rev-vdW-DF2 run on (0001) surface of β-Si₃N₄ bearing 6.0 NH₂ and 6.0 NH per square nanometer, band of the skeletal bend at C bonded to three C and Hf (mixed with the skeletal bend at CH bonded to two C and Hf; the lower in wavenumber of 2 such; 4 modes per cell) at the reacting site after the step N-H* + Hf(MeCp)2Me(OMe) → N-Hf(MeCp)2(OMe)* + CH4, 1.5 nm² per periodic cell (remark: not checked against measurements; the product may have lower forms; less sure, as it couples to atoms that were held) finished: per-cell infrared absorption intensity for light polarized normal to the surface = 2.6 km/mol
PBEsol run on hydroxylated α-Al2O3(0001), with 15.3 bridging OH per nm², band of the bend of OH bonded to two Al (the highest in wavenumber of 4 such; 6 modes per cell) at the reacting site before the step O-H* + O-MoF5* → (O)2MoF4* + HF (earlier: MoF6 binds at O-H and loses F as HF), 1.4 nm² cell (remark: not checked against measurements; rough, from few k-points) finished: I_IR per cell (in-plane, x + y) = 1000 km/mol
PBEsol run on otherwise H-terminated Si(110), band of the bend of SiH bonded to three Si (4 modes per cell) at the reacting site before the step SiH2Cl2(g) → SiHCl2* + H* (at two bonded surface atoms (bare Si and bare Si)), 1.3 nm² per periodic cell (remark: not checked against measurements; rough, from few k-points) finished: I_IR per cell (in-plane, x + y) = 1100 km/mol
rev-vdW-DF2 run on hydroxyl-bearing (111) face of Y₂O₃ (bixbyite structure) with 3.1 OH per nm² in bridging sites, band of the bend of OH bonded to three Y (the higher in wavenumber of 2 such; 6 modes per cell), 1.9 nm² per periodic cell (remark: not checked against measurements) finished: per-cell infrared absorption intensity for light polarized normal to the surface = 8.2 km/mol
PBEsol run on 4H-SiC(0001) with 1 ML of OH atop the surface Si atoms, band of the bend of OH bonded to Si (the higher in wavenumber of 2 such; one mode per cell), 1.0 nm² per periodic cell (remark: not checked against measurements; an idealized termination) finished: per-cell infrared absorption intensity for light polarized normal to the surface = 390 km/mol
PBEsol run on clean Ru(0001), band of the antisymmetric Ru-N stretch of NH2 bonded to two Ru (one mode per cell) at the reacting site after the step NH3 → NH2* + H* (NH3 dissociates at a bond to H), 1.0 nm² per periodic cell (remark: not checked against measurements; the product may have lower forms) finished: per-cell infrared absorption intensity for light polarized normal to the surface = 0.0 km/mol
rev-vdW-DF2 run on OH-terminated amorphous SiO₂ (4.1 OH nm⁻²), band of the antisymmetric Si-C stretch of CH3 bonded to Si (mixed with the rock of CH3 bonded to Si; skeletal bend at Si bonded to two C, N and O; one mode per cell) at the reacting site before the step O-H* + O-SiMe2(NMe2)* → (O)2SiMe2* + HNMe2 (earlier: SiMe2(NMe2)2 binds at O-H and loses NMe2 as HNMe2), 1.5 nm² per periodic cell (remark: not checked against measurements; one small patch, and a learned potential made the glass) finished: per-cell infrared absorption intensity for light polarized normal to the surface = 0.0 km/mol
r²SCAN+rVV10 run on hydroxylated monoclinic HfO2(-111), with 2.3 terminal OH and 2.3 bridging OH per nm², band of the antisymmetric C-F stretch of CF bonded to C and two F (mixed with the skeletal bend at C bonded to C and three F; the lower in wavenumber of 2 such; one mode per cell) at the reacting site after the step OH* + CF3COOH → O2CCF3* + H2O, 1.3 nm² cell (remark: not checked against measurements; the product may have lower forms) finished: per-cell infrared absorption intensity for light polarized normal to the surface = 6.4 km/mol
PBEsol run on clean GaN(0001)-2×2 with Ga adatoms, band of the wag of H bonded to two Ga (one mode per cell) at the reacting site after the step H2O(g) → OH* + H* (at an adatom and the nearest rest atom (bare Ga and bare Ga)), 1.0 nm² per periodic cell (remark: not checked against measurements; the product may have lower forms; rough, from few k-points) finished: I_IR per cell (in-plane, x + y) = 110 km/mol
PBEsol run on (101̄0) surface of AlN with one NH₂ group bonded to each outermost aluminum and one hydrogen atom to each outermost nitrogen, band of the rock of CH3 bonded to N (mixed with the rock of CH3 bonded to C; the highest in wavenumber of 3 such; 3 modes per cell) at the reacting site after the step N-H* + Hf(NEtMe)4 → N-Hf(NEtMe)3* + HNEtMe, 0.9 nm² per periodic cell (remark: not checked against measurements; the product may have lower forms; rough, from few k-points) finished: I_IR per cell (in-plane, x + y) = 240 km/mol
PBEsol run on OH-terminated amorphous InGaZnO₄ (6.9 OH nm⁻²), band of the bend of OH bonded to two Zn (the 2nd highest in wavenumber of 3 such; one mode per cell), 1.2 nm² per periodic cell (remark: not checked against measurements; one small patch, and a learned potential made the glass; rough, from few k-points) finished: I_IR per cell (in-plane, x + y) = 88 km/mol
r²SCAN+rVV10 run on hydroxyl-bearing (111) face of In₂O₃ (bixbyite structure) with 3.4 OH per nm² in bridging sites, band of the bend of OH bonded to Hf and In (the higher in wavenumber of 2 such; one mode per cell) at the reacting site after the step O-H* + HfCl4 → O-HfCl3* + HCl, 1.8 nm² per periodic cell (remark: not checked against measurements; the product may have lower forms) finished: per-cell infrared absorption intensity for light polarized normal to the surface = 74 km/mol
PBEsol run on hydrogen-covered 2×1 germanium (001) surface, band of the antisymmetric stretch of H bonded to two Ge (one mode per cell) at the reacting site after the step H* + H* → H2(g) (with both atoms from the first of two neighbouring top atoms that aren't dimerised (GeH-H and GeH-H); each site atom also has an outer H), 2.6 nm² per periodic cell (remark: not checked against measurements; the product may have lower forms) finished: per-cell infrared absorption intensity for light polarized normal to the surface = 0.0 km/mol
rev-vdW-DF2 run on clean Si0.25Ge0.75(001)-2×1, band of the antisymmetric deformation of GeH3 bonded to Si (2 modes per cell) at the reacting site after the step GeH4(g) → GeH3* + H* (at the two atoms of one dimer (bare Si and bare Si)), 2.5 nm² per periodic cell (remark: not checked against measurements; the product may have lower forms) finished: per-cell infrared absorption intensity for light polarized normal to the surface = 2.3 km/mol
rev-vdW-DF2 run on hydroxylated monoclinic ZrO2(-111), with 4.5 bridging OH per nm², band of the Si-O stretch of O bonded to Si and two Zr (mixed with the skeletal bend at Si bonded to three C and O; one mode per cell) at the reacting site after the step O-H* + SiMe3(NMe2) → O-SiMe3* + HNMe2, 1.3 nm² cell (remark: not checked against measurements; the product may have lower forms) finished: per-cell infrared absorption intensity for light polarized normal to the surface = 190 km/mol
rev-vdW-DF2 run on bare Cu(111), band of the C-C stretch of CH3 bonded to C (mixed with the rock of CH3 bonded to C; skeletal bend at S bonded to C and two Cu; one mode per cell) at the reacting site after the step EtSH → SEt* + H* (EtSH dissociates at a bond to H), 0.9 nm² cell (remark: not checked against measurements; the product may have lower forms) finished: per-cell infrared absorption intensity for light polarized normal to the surface = 0.2 km/mol